formula & symmetry & case & theory & remark & result \\
\hline
Sc6Pd4CuAg & I4/mmm & - & TM & doubtful: it includes the strain energy of another functional's geometry & E_f -0.61 eV per atom \\
Al3Ir2Mn(110) surface & #123 & 8.3 Å thick layer & HSE & - & near-Fermi-level density of states (DOS, window half-width ≈ 0.2 eV) 0.350 states/eV per atom; spin polarisation near the Fermi level -17.49 %; largest on-site spin moment 4.403 μB \\
Zr3S4Te2 & #156 & Va_S^{0} center (site 2 of 4), 36-atom supercell & r²SCAN & - & near-Fermi-level density of states (DOS, window half-width ≈ 0.4 eV) 0.305 states/eV per atom \\
LuSbI6 & #5 & - & optB88-vdW & - & electron effective mass 1.43 m0 \\
Bi2Mg4Ba4SbAsH4 & #6 & - & r²SCAN & doubtful: two programs disagree under PBEsol & a-axis length 9.254 angstrom \\
Sc2GeSb2Te7 & P-3m1 & Br substituting for Te (next to 3 Sc), 1 in 21 & r2SCAN+rVV10 & - & a-axis length 4.189 angstrom; lattice constant c 24.19 angstrom; average distance from the impurity site to the 3 nearest atoms 2.808 angstrom; relative change in volume per atom -0.558 % \\
Ir5MoV4(110) surface & #123 & 7.7 Å thick layer & r2SCAN+SOC & - & near-Fermi-level density of states (DOS, window half-width ≈ 0.2 eV) 1.064 states/eV per atom \\
Na2CsF3(010) surface & #71 & 4.6 Å thick layer & r2SCAN+SOC & - & electron affinity (EA) 0.61 eV \\
In3Ga2Te5 & I4/mmm & (100) surface, 8.6 Å film & PET-OMat-S (machine-learned potential) & - & surface energy σ 0.16 J m-2 \\
Al2Ga5N7 & #160 & In_Ga center (site 1 of 5), with 20% indium & HSE & - & calculated width of the largest electronic gap close to EF 2.215 eV; calculated occupied-unoccupied gap 2.215 eV \\
NiCo2Nb(0001) surface & #166 & 18.5 Å thick layer & vdW-DF2 & doubtful: it includes the strain energy of another functional's geometry & surface energy σ 2.12 J m-2 \\
Sc4C3 & #220 & - & r2SCAN-L & - & electron effective mass 0.19 m0 \\